At the r2SCAN+rVV10 level, HfSbPS6 (space group P21) shows a volume of 26.4 Å³/atom.
According to r2SCAN, ordered Sr1.5Ca0.5H3F (space group F-43m) has a volume of 15.7 Å³/atom.